Simulation summary

Cu1 Ni1 O12 V4 (P-1) was studied in r2SCAN+U, where its net moment equals 0.00 μB per atom.
Ag3 Al2 Rb1 (Cmcm) was studied in r2SCAN meta-GGA, where its net moment equals 0.00 μB per atom.
Ca2Rh3Au (R-3m) was studied in DFT (PBEsol), where its net moment equals 0.00 μB per atom.
Within r2SCAN meta-GGA, Ag1 Ba2 Ga7 (P-4m2) is found to have a net moment of 0.00 μB per atom.